1. InScY2N4 (No. 99), (001) biaxial strain, ε = +1%: PBEsol on HSE06 bands + spin-orbit coupling (remark: doubtful) directionally averaged electron mobility at 300 K 114.2 cm² V⁻¹ s⁻¹, directionally averaged electron mobility in the plane of the applied strain at T = 300 K 170.7 cm² V⁻¹ s⁻¹, mobility of electrons along the normal to the strained plane at T = 300 K 1.192 cm² V⁻¹ s⁻¹, μh (300 K, directional average) 78.51 cm² V⁻¹ s⁻¹, μp (∥ strained plane, avg., 300 K) 104.1 cm² V⁻¹ s⁻¹, μh (300 K, perpendicular to the strained plane) 27.26 cm² V⁻¹ s⁻¹
2. ScCaS2 (No. 123): TM formation energy from the elements -2.1 eV atom⁻¹
3. Al4InP3As2 (No. 119), in the unit cell of InGa4P3As2: r²SCAN (remark: without LO-TO splitting) highest phonon wavenumber at q = 0 (without LO–TO splitting) 455 cm⁻¹
4. B20 manganese monosilicide, (001)-plane biaxial strain: +2.25%, cell clamped out of plane: r²SCAN frequency of the lowest Γ-point optical mode (negative values denote imaginary frequencies) 180.1 cm⁻¹
5. SrOBr (No. 12), at 1.5 GPa: rVV10 (remark: without LO-TO splitting) highest phonon wavenumber at q = 0 (without LO–TO splitting) 764 cm⁻¹
6. In4AlSb5 (I-4): HSE theoretical E_gap 0.7 eV
7. PdNiRh4La2B2 (No. 139): MACE-MPA-0 (machine-learned potential) frequency of the lowest Γ-point optical mode (negative values denote imaginary frequencies) 33.98 cm⁻¹
8. CuZnSrGe2 (No. 119): r²SCAN ρ 6.269 g/cm^3, nearest-neighbor distance averaged over all atoms 2.678 angstrom, a-axis lattice constant 4.261 angstrom, lattice parameter c 10.56 angstrom, mean distance d_avg of the 4 nearest atoms from the Zn site 2.530 angstrom
9. GaAl3Te2SeS (No. 8): PET-OMat-S+D3(BJ) (machine-learned potential) formation energy from the elements -0.5 eV atom⁻¹
10. Zn2HgCdS4 (No. 82), in the unit cell of CdHgZn2Se4: TASK theoretical E_gap 1.9 eV
11. LuZrGe4 (Pm): GGA-PBEsol (remark: doubtful: it relaxed to a cell whose proportions differ from the given one's by over 8%) density of states N(E) averaged over approximately EF ± 0.2 eV 0.281 states/eV per atom, Voigt–Reuss–Hill shear modulus 72.59 GPa, Hill-averaged Young's modulus 175.3 GPa, Hill-averaged Poisson ratio 0.207, aggregate compressional wave velocity VP 4.851 km s⁻¹, polycrystalline transverse sound velocity 2.947 km s⁻¹
12. PtNb4 (No. 12): MACE-MPA-0 (machine-learned potential) V/N 18 Å³/atom
13. AgNa4I5 (No. 71): GW (G0W0@r2SCAN) theoretical E_gap 4.2 eV
14. CuRh2ScB (No. 123): r²SCAN formation energy from the elements -0.6 eV atom⁻¹
15. NbCaBa2O6 (No. 12), -1.5% [100] uniaxial strain: PET-MAD-S 1.6 (machine-learned potential) strain energy per atom 1.569 meV atom⁻¹, stress along the uniaxial loading direction (positive for tension) -2.181 GPa
16. GaIn2P3 (No. 156), (0001) biaxial strain, ε = -1.5%: GW (G0W0@PBE) theoretical minimum direct energy gap 1.196 eV